Calculations on GeO (Pca2₁) (calculated at 300 K) with r2SCAN+rVV10 yield a median group speed of heat-carrying modes in the direction of best heat conduction of 2.2 km/s and a median lifetime of phonons carrying heat along the best-conducting direction of 30 ps.

Calculations on CaMn₈S₁₆ (P3̄m1) (calculated at 600 K) with r2SCAN+rVV10 yield a median speed of heat-carrying phonons along the lowest-κ direction of 1.8 km/s and a τ_median of heat carriers along the axis of smallest κ of 12 ps.

With r2SCAN+U, we obtain for Zn₂WO₄ (C2/c) (calculated at 300 K) a median group speed of heat-carrying modes in the direction of best heat conduction of 2.4 km/s and a median lifetime of phonons carrying heat along the best-conducting direction of 4.4 ps.

With DFT-r2SCAN, we obtain for NaNbO₂ (P6₃/mmc) (calculated at 300 K) a median speed of heat-carrying phonons along the lowest-κ direction of 3.0 km/s and a τ_median of heat carriers along the axis of smallest κ of 20 ps.

Calculations on Sn2S3 (P21/m) (at 300 K) with r2SCAN+rVV10 yield a median group speed of heat-carrying modes in the direction of best heat conduction of 1.7 km/s and a median lifetime of phonons carrying heat along the best-conducting direction of 7.6 ps.

With r2SCAN+rVV10, we obtain for As2Te5 (C2/m) (at 300 K) a median group speed of heat-carrying modes in the direction of best heat conduction of 1.4 km/s and a median lifetime of phonons carrying heat along the best-conducting direction of 6.1 ps.

Calculations on FeVSe₂ (P4̄m2) (calculated at 300 K) with r2SCAN+rVV10 yield a median group speed of heat-carrying modes in the direction of best heat conduction of 1.9 km/s and a median lifetime of phonons carrying heat along the best-conducting direction of 18 ps.

With DFT-r2SCAN, we obtain for LaBS3 (P21/m) (at 300 K) a median group speed of heat-carrying modes in the direction of best heat conduction of 1.7 km/s and a median lifetime of phonons carrying heat along the best-conducting direction of 0.84 ps.

Calculations on MoSeCl₃ (C2/c) (calculated at 300 K) with r2SCAN+U+rVV10 yield a median speed of heat-carrying phonons along the lowest-κ direction of 1.2 km/s and a τ_median of heat carriers along the axis of smallest κ of 13 ps.

Calculations on Ba₃FeSbO₇ (I4mm) (calculated at 600 K) with r2SCAN+U yield a median speed of heat-carrying phonons along the lowest-κ direction of 2.2 km/s and a τ_median of heat carriers along the axis of smallest κ of 18 ps.

With r2SCAN+U, we obtain for CoMn₄O₈ (C2/m) (calculated at 600 K) a median group speed of heat-carrying modes in the direction of best heat conduction of 3.2 km/s and a median lifetime of phonons carrying heat along the best-conducting direction of 2.0 ps.

Calculations on ordered CrSe₀.₅S₁.₅ (P3m1) (calculated at 300 K) with r2SCAN+rVV10 yield a median group speed of heat-carrying modes in the direction of best heat conduction of 2.9 km/s and a median lifetime of phonons carrying heat along the best-conducting direction of 20 ps.

With r2SCAN+rVV10, we obtain for In₃PS₃ (Pmn2₁) (calculated at 600 K) a median speed of heat-carrying phonons along the lowest-κ direction of 1.4 km/s and a τ_median of heat carriers along the axis of smallest κ of 8.9 ps.

Calculations on Cs2MnTe2 (Ibam) (at 300 K) with r2SCAN+rVV10 yield a median group speed of heat-carrying modes in the direction of best heat conduction of 1.2 km/s and a median lifetime of phonons carrying heat along the best-conducting direction of 7.2 ps.

With DFT-r2SCAN, we obtain for jeremejevite (Al₆(BO₃)₅F₃) (calculated at 600 K) a median group speed of heat-carrying modes in the direction of best heat conduction of 4.5 km/s and a median lifetime of phonons carrying heat along the best-conducting direction of 4.3 ps.

With r2SCAN+rVV10, we obtain for GaS₂ (P1̄) (calculated at 300 K) a median speed of heat-carrying phonons along the lowest-κ direction of 1.0 km/s and a τ_median of heat carriers along the axis of smallest κ of 22 ps.